Calculated properties

Within G0W0@r²SCAN, SrCa3Al2Ge2O12 (space group P-4m2) is found to have a G0W0/r2SCAN relative band narrowing at E_F of 9 %, a G0W0 occupied bandwidth (r2SCAN starting point) of 7.62 eV and a G_0W_0(r²SCAN) QP spectral weight Z at the Fermi energy of 0.49.
Within G0W0@r²SCAN, monoclinic NbTiCa2O6 (space group P21/c, monoclinic) is found to have a G0W0/r2SCAN relative band narrowing at E_F of 11 %, a G0W0 occupied bandwidth (r2SCAN starting point) of 0.51 eV and a G_0W_0(r²SCAN) QP spectral weight Z at the Fermi energy of 0.56.
Within G0W0@r²SCAN, tetragonal Nb2Ta2SrO6 (space group P4/mmm, tetragonal) is found to have a G0W0/r2SCAN relative band narrowing at E_F of -1 %, a G0W0 occupied bandwidth (r2SCAN starting point) of 9.40 eV and a G_0W_0(r²SCAN) QP spectral weight Z at the Fermi energy of 0.66.
Nb2O3F3 (space group R-3m) was studied in G0W0@r²SCAN, where its G0W0/r2SCAN relative band narrowing at E_F equals 9 %, its G0W0 occupied bandwidth (r2SCAN starting point) equals 0.48 eV and its G_0W_0(r²SCAN) QP spectral weight Z at the Fermi energy equals 0.57.
Within G0W0@r²SCAN, hexagonal Nb3BaO6 (space group P6322, hexagonal) is found to have a G0W0/r2SCAN relative band narrowing at E_F of -6 %, a G0W0 occupied bandwidth (r2SCAN starting point) of 0.70 eV and a G_0W_0(r²SCAN) QP spectral weight Z at the Fermi energy of 0.60.
hexagonal Nb3InS6 (space group P-62m, hexagonal) was studied in G0W0@r²SCAN, where its G0W0/r2SCAN relative band narrowing at E_F equals 1 %, its G0W0 occupied bandwidth (r2SCAN starting point) equals 7.65 eV and its G_0W_0(r²SCAN) QP spectral weight Z at the Fermi energy equals 0.68.
tetragonal TaOF2 (space group P4/mmm, tetragonal) was studied in G0W0@r²SCAN, where its G0W0/r2SCAN relative band narrowing at E_F equals 12 %, its G0W0 occupied bandwidth (r2SCAN starting point) equals 0.95 eV and its G_0W_0(r²SCAN) QP spectral weight Z at the Fermi energy equals 0.53.
Within G0W0@r²SCAN, tetragonal ordered Sr0.5Ca0.5N2 (space group P4/mmm, tetragonal) is found to have a G0W0/r2SCAN relative band narrowing at E_F of -1 %, a G0W0 occupied bandwidth (r2SCAN starting point) of 2.61 eV and a G_0W_0(r²SCAN) QP spectral weight Z at the Fermi energy of 0.58.